r2SCAN+rVV10 run on (10-10) surface of β-Si₃N₄ bearing 4.5 NH₂ and 4.5 NH per square nanometer, band of the N-H stretch of hydrogen-bonded NH2 bonded to Hf and Si (one mode per cell) at the reacting site after the step N-H* + HfCl4 → N-HfCl3* + HCl, 1.3 nm² cell (remark: such values missed their lab check in r2SCAN+rVV10; the product may have lower forms; rough for a hydrogen-bonded group) finished: Morse estimate of the anharmonic vibrational wave number = 2781 1/cm
r2SCAN+rVV10 run on hydroxylated α-cristobalite SiO₂(101) (single silanols, 4.9 OH/nm²), band of the O-H stretch of weakly hydrogen-bonded OH bonded to Si (the lower in wavenumber of 2 such; one mode per cell) at the reacting site before the step O-H* + Hf(MeCp)2Me(OMe) → O-Hf(MeCp)2Me* + MeOH, 1.6 nm² cell (remark: such values missed their lab check in r2SCAN+rVV10; rough for a hydrogen-bonded group) finished: Morse estimate of the anharmonic vibrational wave number = 3500 1/cm